Within r2SCAN, an In atom (bonded to 6 O; 3.55 Å from the defect) at interstitial H (charge -1; as H on metal; nearest metals Zn at 1.6 Å, Ga at 1.7 Å, Zn at 3.0 Å, Zn at 3.2 Å and Ga at 3.3 Å) in amorphous InGaZnO4 (remark: such values missed their lab check, which had only other elements; a learned potential made the glass; usually not the lowest form at this charge) is found to have a ¹¹⁵In quadrupolar coupling constant C_Q of 235 MHz and an electric-field-gradient (EFG) asymmetry η of 0.77.